DFT results

Calculations on an O atom (bonded to 3 Ga; 3.64 Å from the defect) at an O vacancy (charge +2; the missing O was bonded to 1 In, 2 Ga and 1 Zn; nearest metals Ga at 1.9 Å, Zn at 2.2 Å, In at 2.3 Å, Ga at 2.4 Å and Ga at 3.5 Å) in amorphous multicomponent oxide with In, Ga and Zn cations in a mole ratio of 1:4:1 with r2SCAN meta-GGA (remark: such values missed their lab check; a learned potential made the glass; includes a lasting rearrangement of the glass) yield a ¹⁷O C_Q of 4.91 MHz and an asymmetry parameter of the nuclear quadrupole interaction of 0.40.